- ZrO2:Ca (Pca2₁, 3.12% cation-site substitution, 1.56% of O sites vacant for charge balance), epitaxial constraint: polar phase (001), biaxial strain -2%, orientation of lowest energy for this phase, 1 SQS, Zr31CaO63: r2SCAN+rVV10 mean Bader net atomic charge on calcium 1.58 e, mean Bader net atomic charge on zirconium 2.68 e, mean Bader net atomic charge on oxygen -1.35 e